First-principles data

## GaS (gallium(II) sulfide) (No. 166), biaxial ε∥ = +2.4%, (0001) plane
PBE+D3(BJ) results
electron effective mass: 0.16 m₀

## GaAl2As3 (Cm), Cm order with 39% unlike pairs
r2SCAN results
remark: doubtful
electron effective mass: 0.33 m₀

## Al5PAs4 (No. 119)
PBE results
remark: doubtful
electron effective mass: 0.35 m₀

## MgCdSeTe (No. 25)
PBEsol results
electron effective mass: 0.12 m₀

## MgYLuO4 (No. 107)
PBEsol results
electron effective mass: 0.51 m₀

## anatase TiO2 (I41/amd), -1% biaxial strain in the (110) plane
r²SCAN+rVV10 results
electron effective mass: 0.60 m₀
observed: unstrained TiO2 (anatase, I41/amd): electron mass 1 m_e (approximate)

## SiO2 (C2221), -4.5% biaxial strain in the (100) plane
PBEsol results
electron effective mass: 0.53 m₀
observed: SiO2 (amorphous): electron mass 0.5 m_e (film, tunnelling effective mass, thermally grown thin oxide, Fowler-Nordheim tunnelling)

## MgZnO2 (No. 12)
r2SCAN results
electron effective mass: 0.30 m₀

## KLiAu2S2 (No. 38)
PBE results
remark: doubtful
electron effective mass: 0.46 m₀

## Ga5AlAs6 (Cm), +1.6% uniaxial strain along [001], other dimensions held
PBEsol results
electron effective mass: 0.03 m₀

## zinc-blende silicon carbide, -1% strain applied along the [001] axis
PBE results
remark: doubtful: the result may have an error that comes from the set-up or the analysis
electron effective mass: 0.30 m₀
observed: unstrained SiC (zincblende, F-43m): electron mass 0.31 m_e

## In2GaAl2N5 (No. 160)
PBEsol results
electron effective mass: 0.13 m₀

## PbSrSn2O6 (No. 187)
PBEsol results
electron effective mass: 0.54 m₀

## NaLiNb2O6 (No. 146), biaxial ε∥ = +1.5%, (0001) plane
PBE results
remark: doubtful: the k-points may have missed a band edge, or a crossing of bands
electron effective mass: 1.22 m₀

## Zn2HfSnO6 (No. 146), biaxial ε∥ = -0.8%, (10-10) plane
PBE results
electron effective mass: 0.28 m₀

## NaLiGa2Se4 (No. 20)
PBEsol results
electron effective mass: 0.24 m₀